Calculated properties

## low-density amorphous InGaZnO₄ (5.53 g/cm³), O atom (bonded to 2 In and 2 Zn; 3.85 Å from the defect) at an O vacancy (charge 0; the missing O was bonded to 3 In and 1 Ga; nearest metals In at 2.2 Å, Ga at 2.2 Å, In at 2.4 Å, In at 2.8 Å and In at 3.0 Å)
LAK on r2SCAN geometries results
remark: such values missed their lab check; a learned potential made the glass
¹⁷O C_Q: -3.33 MHz

## amorphous In-Ga oxide (In:Ga = 1:5), O atom (bonded to 3 Ga; 3.48 Å from the defect) at interstitial H (charge -1; as a hydroxyl; nearest metals Ga at 2.3 Å, Ga at 2.4 Å, In at 2.6 Å, Ga at 2.8 Å and Ga at 3.0 Å)
DFT-r2SCAN results
remark: such values missed their lab check; a learned potential made the glass; metals trap two of the electrons, and in HSE06 such forms are almost never as stable as charge +1
¹⁷O C_Q: 6.25 MHz
asymmetry parameter of the nuclear quadrupole interaction: 0.69

## amorphous oxide with a metal composition of In:Ga:Zn = 3:1:2, O atom (bonded to 3 In and 1 Zn; 2.88 Å from the defect) at an O vacancy holding two H (charge 0; as two H on metals; the missing O was bonded to 4 In; nearest metals In at 1.9 Å, In at 2.2 Å, In at 2.4 Å, In at 2.4 Å and Ga at 3.4 Å)
DFT-r2SCAN results
remark: such values missed their lab check; a learned potential made the glass
¹⁷O C_Q: -1.70 MHz
asymmetry parameter of the nuclear quadrupole interaction: 0.17

## amorphous In-Ga-Zn oxide (In:Ga:Zn = 1:3:2), O atom (bonded to 1 In, 1 Ga and 2 Zn at 1.86 to 2.25 Å), defect-free, quenched sample 7
r2SCAN with semicore states results
remark: such values missed their lab check; a learned potential made the glass
¹⁷O C_Q: 3.35 MHz

## amorphous oxide with a metal composition of In:Ga:Zn = 1:2:1, O atom (bonded to 3 Ga and 1 Zn at 1.87 to 2.15 Å), defect-free, quenched sample 3
r2SCAN with semicore states results
remark: such values missed their lab check; a learned potential made the glass
¹⁷O C_Q: 3.56 MHz

## non-crystalline In-Ga oxide of metal composition In:Ga = 1:1, O atom (bonded to 3 In; 3.89 Å from the defect) at interstitial H (charge -1; as H on metal; nearest metals In at 1.9 Å, In at 2.3 Å, In at 2.7 Å, In at 3.2 Å and Ga at 3.4 Å)
HSE06 on r2SCAN geometries results
remark: such values missed their lab check; a learned potential made the glass; usually not the lowest form at this charge
¹⁷O C_Q: 4.78 MHz

## non-crystalline Ga-Zn oxide of metal composition Ga:Zn = 1:5, O atom (bonded to 1 Ga and 3 Zn; 3.26 Å from the defect) at interstitial H (charge -1; as H on metal; nearest metals Zn at 1.6 Å, Zn at 1.7 Å, Zn at 3.2 Å, Zn at 3.2 Å and Zn at 3.2 Å)
LAK on r2SCAN geometries results
remark: such values missed their lab check; a learned potential made the glass; usually not the lowest form at this charge
¹⁷O C_Q: 2.42 MHz

## amorphous oxide with a metal composition of In:Ga:Zn = 4:1:1, O atom (bonded to 1 In and 2 Ga; 3.80 Å from the defect) at an O vacancy holding one H (charge +1; as H on metal; the missing O was bonded to 3 In and 1 Ga; nearest metals In at 2.1 Å, Ga at 2.2 Å, In at 2.3 Å, In at 2.7 Å and Zn at 3.0 Å)
LAK on r2SCAN geometries results
remark: such values missed their lab check; a learned potential made the glass
¹⁷O C_Q: 4.01 MHz

## non-crystalline In-Zn oxide of metal composition In:Zn = 1:2, O atom (bonded to 1 In and 3 Zn; 2.63 Å from the defect) at an O vacancy (charge 0; the missing O was bonded to 1 In and 3 Zn; nearest metals In at 1.3 Å, Zn at 1.7 Å, Zn at 2.4 Å, Zn at 2.6 Å and Zn at 3.5 Å)
LAK on r2SCAN geometries results
remark: such values missed their lab check; a learned potential made the glass
¹⁷O C_Q: -0.65 MHz

## amorphous In-Ga-Zn oxide (In:Ga:Zn = 3:2:1), O atom (bonded to 2 In and 1 Ga; 2.31 Å from the defect) at an O vacancy holding one H (charge -1; as H on metal; the missing O was bonded to 3 In and 1 Ga; nearest metals Ga at 1.6 Å, In at 1.7 Å, In at 2.3 Å, In at 2.5 Å and Ga at 3.7 Å)
DFT-r2SCAN results
remark: such values missed their lab check; a learned potential made the glass; it may ionize in a larger cell; metals trap two of the electrons, and in HSE06 such forms are almost never as stable as charge +1
¹⁷O C_Q: 5.20 MHz
asymmetry parameter of the nuclear quadrupole interaction: 0.49

## amorphous oxide with a metal composition of In:Ga:Zn = 5:1:6, O atom (bonded to 1 In, 1 Ga and 2 Zn; 3.44 Å from the defect) at an O vacancy (charge 0; the missing O was bonded to 2 In and 2 Zn; nearest metals In at 1.6 Å, Zn at 1.8 Å, Zn at 2.1 Å, In at 2.3 Å and Ga at 3.7 Å)
DFT-r2SCAN results
remark: such values missed their lab check; a learned potential made the glass
¹⁷O C_Q: -0.79 MHz
asymmetry parameter of the nuclear quadrupole interaction: 0.81

## amorphous Ga-Zn oxide (Ga:Zn = 1:1), O atom (bonded to 1 Ga and 2 Zn; to 2 Ga and 1 Zn without the defect; 1.66 Å from the defect) at an O vacancy (charge +2; the missing O was bonded to 1 Ga and 2 Zn; nearest metals Ga at 1.8 Å, Zn at 2.1 Å, Zn at 2.2 Å, Ga at 3.2 Å and Zn at 3.5 Å)
DFT-r2SCAN results
remark: such values missed their lab check; a learned potential made the glass
¹⁷O C_Q: 5.22 MHz
asymmetry parameter of the nuclear quadrupole interaction: 0.60

## amorphous oxide with a metal composition of In:Ga:Zn = 1:3:6, O atom (bonded to 1 Ga and 2 Zn; 3.23 Å from the defect) at an O vacancy holding one H (charge +1; as H on metal; the missing O was bonded to 2 Ga and 2 Zn; nearest metals Ga at 1.9 Å, Zn at 2.1 Å, Zn at 2.5 Å, Ga at 3.0 Å and Zn at 3.1 Å)
DFT-r2SCAN results
remark: such values missed their lab check; a learned potential made the glass
¹⁷O C_Q: 4.95 MHz
asymmetry parameter of the nuclear quadrupole interaction: 0.59

## amorphous oxide with a metal composition of In:Ga:Zn = 2:1:1, O atom (bonded to 1 In, 1 Ga and 1 Zn; 2.96 Å from the defect) at an O vacancy (charge 0; the missing O was bonded to 1 In, 1 Ga and 1 Zn; nearest metals Zn at 1.5 Å, Ga at 1.7 Å, In at 2.1 Å, Ga at 2.9 Å and Zn at 3.5 Å)
LAK on r2SCAN geometries results
remark: such values missed their lab check; a learned potential made the glass
¹⁷O C_Q: 3.83 MHz

## amorphous oxide with a metal composition of In:Ga:Zn = 4:2:3, O atom (bonded to 2 Ga and 1 Zn at 1.84 to 2.03 Å), defect-free, quenched sample 5
DFT-r2SCAN results
remark: such values missed their lab check; a learned potential made the glass
¹⁷O C_Q: 3.47 MHz
asymmetry parameter of the nuclear quadrupole interaction: 0.44

## amorphous oxide with a metal composition of In:Ga:Zn = 10:1:1, O atom (bonded to 4 In; 3.84 Å from the defect) at an O vacancy (charge +2; the missing O was bonded to 2 In and 1 Ga; nearest metals In at 2.0 Å, In at 2.2 Å, Ga at 2.3 Å, In at 3.6 Å and Zn at 3.8 Å)
LAK on r2SCAN geometries results
remark: such values missed their lab check; a learned potential made the glass; includes a lasting rearrangement of the glass
¹⁷O C_Q: 1.54 MHz